Simulation summary

[optPBE-vdW] titanium niobium carbide TiNbC [R3m], (112̄0) slab, 7.7 Å thick: average DOS within approximately ±0.2 eV of the Fermi level = 0.965 states/eV per atom
[HSE06] Hg₄Zn₂Se₃Te₃ [Pm], substitutional Sb impurity at the Te site (next to 4 Hg), 1 out of 6: calculated ε(lowest unoccupied) − ε(highest occupied) = 0.000 eV
[PBEsol] TiV7O16 [P1]: enthalpy of formation = -2.50 eV atom⁻¹
[r2SCAN+SOC] Sc-Pd-In compound Sc₃Pd₂In₃ [P6̄2m], neutral vacant Pd site, supercell size: 24 atoms: average DOS within approximately ±0.4 eV of the Fermi level = 0.597 states/eV per atom
[r2SCAN] (100) Rb₂PdSSe surface [Imm2], 5.6 Å thick: WF = 2.99 eV
[PBEsol] Rh-Co compound Rh₅Co [P3̄m1]: mean atomic volume = 13.1 Å³ per atom
[r2SCAN+D3(BJ)-ATM] indium gallium aluminum phosphide In₄Ga₂AlP₇ [R3m], neutral vacant P site (site 3 of 7), 42-site supercell, all Δμ = 0 relative to the elemental phases (remark: doubtful): energy of formation = 2.73 eV
[SOGGA11] hafnium copper silicide Hf₃Cu₄Si₂ [P6̄2m], neutral vacant Si site, supercell size: 27 atoms: average DOS within approximately ±0.4 eV of the Fermi level = 0.467 states/eV per atom
[PBEsol] GaAl2N3 [I-4m2], (100) surface, 9.4 Å film: ionization potential (IP) = 5.75 eV
[LDA] gersdorffite-Pca21 (NiAsS), (010) slab, 5.6 Å thick: average DOS within approximately ±0.2 eV of the Fermi level = 0.878 states/eV per atom
[HSE06] Cu₃AsSe₄ [I4̄2m], substitutional Cr impurity at the As site, 1 out of 4: average DOS within approximately ±0.4 eV of the Fermi level = 0.241 states/eV per atom, spin polarization P close to the Fermi level = 5.16 %, total magnetic moment per cell = 1.701 μ_B, largest atomic spin magnetic moment = 2.994 μ_B
[r2SCAN] ordered Ta₀.₃₇₅Nb₀.₆₂₅Co [Cm]: mean Ta–neighbor distance (7 nearest neighbors) = 2.571 Å, mean Nb–neighbor distance (7 nearest neighbors) = 2.573 Å
[r2SCAN] nickel silicide Ni₂Si [P4/nmm], (100) slab, 8.5 Å thick: specific surface energy = 2.01 J m-2
[PET-MAD-S 1.6 (machine-learned potential)] Cr₄AlB₆ MAB phase, substitutional In impurity at the Al site, 1 out of 4: substitutional energy = 2.24 eV
[HSE06] cesium praseodymium sulfide CsPrS₂ [R3̄m], (112̄0) slab, 4.2 Å thick (remark: doubtful: this k-mesh is coarse for a metal): ionization potential (IP) = 5.27 eV
[r2SCAN] Y-Au compound Y₂Au [Pnma], (001) slab, 13.3 Å thick: WF = 2.81 eV
[HSE06] ordered ZnSnP₁.₅As₀.₅ [C2], substitutional Si impurity at the P site (site 2 of 2), doped with 16.7% silicon: calculated largest eigenvalue gap in the neighborhood of the Fermi level = 0.728 eV, calculated ε(lowest unoccupied) − ε(highest occupied) = 0.000 eV
[HISS+SOC] Sr2RuH6 [Fm-3m]: calculated band gap = 4.24 eV
[r2SCAN] V-Mo compound V₄Mo₃ [R3̄m]: unit-cell edge length a = 4.288 Å, unit-cell parameter c = 18.68 Å, ρ = 8.233 g/cm³, mean NN distance = 2.619 Å, closest atom–atom distance = 2.611 Å
[PBEsol] (010) ordered InP₀.₈Sb₀.₂ surface [Cm], 6.4 Å thick: specific surface energy = 0.64 J m-2
[r2SCAN] BaCoSe₂O₈ [R3̄], neutral F at an interstitial site, supercell size: 36 atoms: greatest distance moved by any host atom = 0.739 Å
[PET-OMat-S (machine-learned potential)] In₂Ga₄As₅Sb [C2], substitutional Ge impurity at the As site (site 1 of 3), 1 out of 10: substitutional energy = 0.86 eV
[HSE06] TaPtS₂Se₂ [P3m1], substitutional Nb impurity at the Ta site, 1 out of 4: average DOS within approximately ±0.4 eV of the Fermi level = 0.247 states/eV per atom
[HISS] Y-Pd-In compound Y₅PdIn₄ [P4/mmm], (110) slab, 5.0 Å thick: calculated band gap = 0.00 eV
[PBEsol] Ta-Co-Ni-Al compound TaCoNiAl [F4̄3m], substitutional Zr impurity at the Ta site, 1 out of 8: average DOS within approximately ±0.4 eV of the Fermi level = 0.840 states/eV per atom, spin polarization P close to the Fermi level = -4.88 %, total magnetic moment per cell = 1.984 μ_B, largest atomic spin magnetic moment = 0.502 μ_B
[HSE06] niobium oxide Nb₂O₃ [C2/c], (001) slab, 9.2 Å thick: average DOS within approximately ±0.2 eV of the Fermi level = 0.439 states/eV per atom
[HSE06] Pd-Zn-In compound PdZnIn₄ [P4/mmm], (101) slab, 11.1 Å thick: calculated band gap = 0.00 eV
[PBEsol] Ta2Fe3Co [P63/mmc], (10-10) surface, 8.1 Å film: average DOS within approximately ±0.2 eV of the Fermi level = 1.363 states/eV per atom, spin polarization P close to the Fermi level = -10.06 %, largest atomic spin magnetic moment = 2.054 μ_B
[r2SCAN+rVV10] Ta-Co-Al compound TaCo₄Al₃ [I4/mmm], (100) slab, 4.1 Å thick: magnetization M = 0.48 Bohr magnetons per atom
[HSE06] BaCo2Ge2 [I4/mmm], (100) surface, 4.0 Å film (remark: doubtful): WF = 4.46 eV
[PBEsol] Mo-Pt compound MoPt₄ [I4/mmm]: average DOS within approximately ±0.4 eV of the Fermi level = 1.023 states/eV per atom, Hill shear modulus = 108.9 GPa, Hill-averaged Young's modulus = 290.2 GPa, C11 = 489.6 GPa, C12 = 153.7 GPa, C13 = 226.9 GPa
[r2SCAN+D3(BJ)] ZrTaSe2Te2 [P-3m1], Nb substituting for Ta, 25% Nb: average DOS within approximately ±0.4 eV of the Fermi level = 0.381 states/eV per atom